DFT results

We ran r2SCAN+rVV10 on Zr(NMe2)4 adsorbed on Si(100)-(2×1), with one Cl on each dimer atom (associative (non-dissociative) adsorption at 0.85 nm⁻²) (remark: the gap nearly closes, so it's sensitive to the cell and method; at best metastable, as a reacted form is lower in r2SCAN+rVV10) and found that its net Bader charge on the adsorbate is 0.04 e and its vacuum level shift on adsorption is -0.11 eV. We ran r2SCAN+rVV10 on CF3 adsorbed at the bare (110) facet of NiAl (associative (non-dissociative) adsorption at 1.08 nm⁻²) (remark: at best metastable, as a reacted form is lower in r2SCAN+rVV10) and found that its net Bader charge on the adsorbate is -0.81 e, its work function change on adsorption is 0.70 eV and its magnitude of the adsorbate's Hirshfeld spin moment is 0.00 μB. When O2 on fluorinated rutile SnO2(110) (4.7 terminal F and 4.7 bridging F per nm²) (associative (non-dissociative) adsorption at 0.78 nm⁻²) is calculated with r2SCAN+rVV10 (remark: the gap nearly closes, so it's sensitive to the cell and method), the net Bader charge on the adsorbate is 0.03 e, the vacuum level shift on adsorption is -0.14 eV and the magnitude of the adsorbate's Hirshfeld spin moment is 1.96 μB. When PF2(ads) on CoAl(110) with Al/Co termination is calculated with rev-vdW-DF2, the net Bader charge on the adsorbate is -0.47 e, the work function change on adsorption (one adsorbate per 0.91 nm²) is 0.35 eV and the highest harmonic wavenumber of the adsorbate is 766 cm-1. We ran r2SCAN+rVV10 on Hf(NEtMe)4 adsorbed on bare Ge(100), with buckled dimers (p(2×2)) (associative (non-dissociative) adsorption at 0.39 nm⁻²) and found that its net Bader charge on the adsorbate is 0.17 e and its vacuum level shift on adsorption is -0.87 eV. We ran r2SCAN+rVV10 on H2Se/Mo(110), clean surface (associative (non-dissociative) adsorption at 0.89 nm⁻²) (remark: at best metastable, as a reacted form is lower in r2SCAN+rVV10) and found that its net Bader charge on the adsorbate is -0.15 e and its work function change on adsorption is -0.59 eV. When adsorbed Ru(C2H5)(CO)2 on Ru(10-15) is calculated with rev-vdW-DF2, the net Bader charge on the adsorbate is -0.85 e, the work function change on adsorption (one adsorbate per 1.35 nm²) is -0.04 eV and the highest harmonic wavenumber of the adsorbate is 2956 cm-1. When HCHO adsorbate on a hydroxylated α-Al2O3(0001) surface with a bridging OH coverage of 15.3 per nm² (associative (non-dissociative) adsorption at 0.73 nm⁻²) is calculated with r2SCAN+rVV10, the net Bader charge on the adsorbate is -0.07 e and the vacuum level shift on adsorption is 0.20 eV.